hexagonal CaIn$_{2}$P$_{2}$ (space group P6$_{3}$/mmc) was studied in r2SCAN+rVV10, where its mass per unit volume equals 4.49 g/cm3, its ΔE vs. competing phases equals -68 meV atom⁻¹ and its E$_{coh}$ equals 3.69 eV per atom.
hexagonal Tb$_{3}$Mn$_{2}$C$_{6}$ (space group P6$_{3}$/m) was studied in r2SCAN, where its mass per unit volume equals 7.68 g/cm3, its ΔE vs. competing phases equals 13 meV atom⁻¹ and its density of states at the Fermi level equals 0.19 per eV per atom.
Within r2SCAN+rVV10, matlockite-type BaBrF is found to have a mass per unit volume of 5.25 g/cm3, a ΔE vs. competing phases of -70 meV atom⁻¹ and an E$_{coh}$ of 5.01 eV per atom. Experimentally, it has a density of 4.96 g/cm³ (291 K).
Within r2SCAN+U+rVV10, triclinic Ba$_{16}$CdMn$_{7}$I$_{48}$ (space group P$\bar{1}$) is found to have a mass per unit volume of 5.07 g/cm3 and a ΔE vs. competing phases of 4 meV atom⁻¹.
Within PBEsol, orthorhombic Ta$_{4}$SiC$_{2}$ (space group Cmcm) is found to have a mass per unit volume of 13.89 g/cm3, a ΔE vs. competing phases of 59 meV atom⁻¹ and a density of states at the Fermi level of 0.32 per eV per atom.
rhombohedral Rb$_{2}$Sn$_{2}$O$_{3}$ (space group R$\bar{3}$m) was studied in rev-vdW-DF2, where its mass per unit volume equals 4.64 g/cm3 and its ΔE vs. competing phases equals 5 meV atom⁻¹.
Within r2SCAN, hexagonal SrRh$_{2}$Ga$_{3}$ (space group P6/mmm) is found to have a mass per unit volume of 7.65 g/cm3, a ΔE vs. competing phases of 108 meV atom⁻¹, an E$_{coh}$ of 4.16 eV per atom and a density of states at the Fermi level of 0.51 per eV per atom.
Within r2SCAN, inverse perovskite Sc$_{3}$InN is found to have a mass per unit volume of 4.95 g/cm3, a ΔE vs. competing phases of -86 meV atom⁻¹, an E$_{coh}$ of 5.13 eV per atom and a density of states at the Fermi level of 0.47 per eV per atom.
Within r2SCAN, orthorhombic HfTa$_{3}$B$_{4}$ (space group Pmm2) is found to have a mass per unit volume of 13.69 g/cm3, a ΔE vs. competing phases of 1 meV atom⁻¹, an E$_{coh}$ of 7.74 eV per atom and a density of states at the Fermi level of 0.21 per eV per atom.
tetragonal Ta$_{5}$Si$_{3}$ was studied in r2SCAN, where its mass per unit volume equals 13.00 g/cm3, its ΔE vs. competing phases equals -61 meV atom⁻¹, its E$_{coh}$ equals 7.39 eV per atom and its density of states at the Fermi level equals 0.33 per eV per atom. Experimentally, it has a density of 13.06 g/cm³ (X-ray).
Within r2SCAN, Ba2CeO4 (space group Pbam) is found to have a mass per unit volume of 6.12 g/cm3, a ΔE vs. competing phases of -11 meV atom⁻¹ and an E$_{coh}$ of 6.02 eV per atom.
Within r2SCAN+rVV10, monoclinic SiSe$_{2}$ (space group P2$_{1}$/c) is found to have a mass per unit volume of 3.65 g/cm3, a ΔE vs. competing phases of -500 meV atom⁻¹ and an E$_{coh}$ of 3.91 eV per atom. Experimentally, SiSe2 (phase not stated) has a density of 3.665 g/cm³ and a cohesive energy of 3.61 eV per atom (heats of formation).